Calculations on amorphous Y54Si27Ti12Hf7 oxide with r2SCAN with HSE06's shift (remark: a learned potential made the glass) yield a theoretical optical gap E_opt from Tauc extrapolation of 4.95 eV and a n at 633 nm of 1.907.
With r2SCAN with HSE06's shift, we obtain for amorphous Hf45Ti24Si23Al8 oxide (remark: a learned potential made the glass) a theoretical optical gap E_opt from Tauc extrapolation of 4.54 eV and a n at 633 nm of 1.975.
With r2SCAN with HSE06's shift, we obtain for a-Ti0.85Ge0.15O2 (remark: a learned potential made the glass) a theoretical optical gap E_opt from Tauc extrapolation of 4.03 eV and a n at 633 nm of 2.294.
With r2SCAN with HSE06's shift, we obtain for a-La0.58Zr0.27Al0.15O1.635 (remark: a learned potential made the glass) a theoretical optical gap E_opt from Tauc extrapolation of 5.29 eV and a n at 633 nm of 2.063.
Calculations on amorphous Ta31Te69 oxide with r2SCAN with HSE06's shift (remark: a learned potential made the glass) yield a theoretical optical gap E_opt from Tauc extrapolation of 3.65 eV and a n at 633 nm of 2.168.
Calculations on amorphous Hf67Si27Al6 oxide with r2SCAN with HSE06's shift (remark: a learned potential made the glass) yield a theoretical optical gap E_opt from Tauc extrapolation of 5.68 eV and a n at 633 nm of 1.929.
With r2SCAN with HSE06's shift, we obtain for a-Ti0.58Hf0.31Nb0.11O2.055 (remark: a learned potential made the glass) a theoretical optical gap E_opt from Tauc extrapolation of 4.05 eV and a n at 633 nm of 2.295.
Calculations on a-Si0.62Al0.22Ba0.16OxNy (N/(N+O) = 0.52) with r2SCAN with HSE06's shift (remark: a learned potential made the glass) yield a theoretical optical gap E_opt from Tauc extrapolation of 4.68 eV and a n at 633 nm of 1.822.
Calculations on a-Si0.7Ba0.3O1.7 with r2SCAN with HSE06's shift (remark: a learned potential made the glass) yield a theoretical optical gap E_opt from Tauc extrapolation of 6.14 eV and a n at 633 nm of 1.602.
With r2SCAN with HSE06's shift, we obtain for a-Si0.79Al0.21OxNy (N/(N+O) = 0.21) (remark: a learned potential made the glass) a theoretical optical gap E_opt from Tauc extrapolation of 5.91 eV and a n at 633 nm of 1.646.
With r2SCAN with HSE06's shift, we obtain for a-Ge50Se35Te15 (remark: a learned potential made the glass; this method failed a lab check: Tauc gap, between like materials) a theoretical optical gap E_opt from Tauc extrapolation of 0.583 eV.
With r2SCAN with HSE06's shift, we obtain for amorphous Si oxynitride with 45% N (remark: a learned potential made the glass) a theoretical optical gap E_opt from Tauc extrapolation of 4.97 eV and a n at 633 nm of 1.708.
Calculations on amorphous Sb31Ge23P7Se39 with r2SCAN with HSE06's shift (remark: a learned potential made the glass; this method failed a lab check: Tauc gap, between like materials) yield a theoretical optical gap E_opt from Tauc extrapolation of 0.489 eV.
Calculations on a-La0.52Si0.3Al0.11Ti0.07O1.685 with r2SCAN with HSE06's shift (remark: a learned potential made the glass) yield a theoretical optical gap E_opt from Tauc extrapolation of 4.88 eV and a n at 633 nm of 1.886.
Calculations on amorphous Si36Ge6Sb6Te52 with r2SCAN with HSE06's shift (remark: a learned potential made the glass; this method failed a lab check: Tauc gap, between like materials) yield a theoretical optical gap E_opt from Tauc extrapolation of 0.935 eV.
With r2SCAN with HSE06's shift, we obtain for amorphous Ta20Te80 oxide (remark: a learned potential made the glass) a theoretical optical gap E_opt from Tauc extrapolation of 3.69 eV and a n at 633 nm of 2.182.
With r2SCAN with HSE06's shift, we obtain for a-Al0.82Zr0.13Ta0.05O1.615 (remark: a learned potential made the glass) a theoretical optical gap E_opt from Tauc extrapolation of 5.38 eV and a n at 633 nm of 1.795.
With r2SCAN with HSE06's shift, we obtain for a-Hf0.45Zr0.28Si0.17Y0.1O1.95 (remark: a learned potential made the glass) a theoretical optical gap E_opt from Tauc extrapolation of 5.51 eV and a n at 633 nm of 2.019.
Calculations on a-Sn0.51Ga0.32Ge0.17O1.84 with r2SCAN with HSE06's shift (remark: a learned potential made the glass) yield a theoretical optical gap E_opt from Tauc extrapolation of 2.48 eV and a n at 633 nm of 2.012.
With r2SCAN with HSE06's shift, we obtain for amorphous Ta80Hf13Si7 oxide (remark: a learned potential made the glass) a theoretical optical gap E_opt from Tauc extrapolation of 4.74 eV and a n at 633 nm of 2.068.
Calculations on amorphous In48Si30Sn22 oxide with r2SCAN with HSE06's shift (remark: a learned potential made the glass) yield a theoretical optical gap E_opt from Tauc extrapolation of 3.01 eV and a n at 633 nm of 1.896.
With r2SCAN with HSE06's shift, we obtain for a-Si0.62B0.38OxNy (N/(N+O) = 0.42) (remark: a learned potential made the glass) a theoretical optical gap E_opt from Tauc extrapolation of 5.23 eV and a n at 633 nm of 1.643.
With r2SCAN with HSE06's shift, we obtain for a-Zr0.47La0.3Y0.15Ba0.08O1.695 (remark: a learned potential made the glass) a theoretical optical gap E_opt from Tauc extrapolation of 5.23 eV and a n at 633 nm of 2.069.
With r2SCAN with HSE06's shift, we obtain for a-Al0.46Si0.42Ca0.12OxNy (N/(N+O) = 0.17) (remark: a learned potential made the glass) a theoretical optical gap E_opt from Tauc extrapolation of 5.69 eV and a n at 633 nm of 1.682.
With r2SCAN with HSE06's shift, we obtain for a-Al0.53Y0.47OxNy (N/(N+O) = 0.35) (remark: a learned potential made the glass) a theoretical optical gap E_opt from Tauc extrapolation of 3.88 eV and a n at 633 nm of 2.030.
With r2SCAN with HSE06's shift, we obtain for a-Si0.52Ca0.48OxNy (N/(N+O) = 0.33) (remark: a learned potential made the glass) a theoretical optical gap E_opt from Tauc extrapolation of 5.00 eV and a n at 633 nm of 1.782.
With r2SCAN with HSE06's shift, we obtain for amorphous Ge38Sb15Se26Te21 (remark: a learned potential made the glass; this method failed a lab check: Tauc gap, between like materials) a theoretical optical gap E_opt from Tauc extrapolation of 0.661 eV.
Calculations on a-Si0.64Ge0.31P0.05O2.025 with r2SCAN with HSE06's shift (remark: a learned potential made the glass) yield a theoretical optical gap E_opt from Tauc extrapolation of 5.78 eV and a n at 633 nm of 1.527.
With r2SCAN with HSE06's shift, we obtain for a-Si0.58La0.16Ti0.15B0.11O1.865 (remark: a learned potential made the glass) a theoretical optical gap E_opt from Tauc extrapolation of 4.82 eV and a n at 633 nm of 1.693.
Calculations on a-Hf0.57Sc0.43O1.785 with r2SCAN with HSE06's shift (remark: a learned potential made the glass) yield a theoretical optical gap E_opt from Tauc extrapolation of 5.38 eV and a n at 633 nm of 2.102.
Calculations on a-Ge10S26Te64 with r2SCAN with HSE06's shift (remark: a learned potential made the glass; this method failed a lab check: Tauc gap, between like materials) yield a theoretical optical gap E_opt from Tauc extrapolation of 0.762 eV.
Calculations on a-Si0.62Mg0.17B0.11Al0.1OxNy (N/(N+O) = 0.2) with r2SCAN with HSE06's shift (remark: a learned potential made the glass) yield a theoretical optical gap E_opt from Tauc extrapolation of 5.68 eV and a n at 633 nm of 1.618.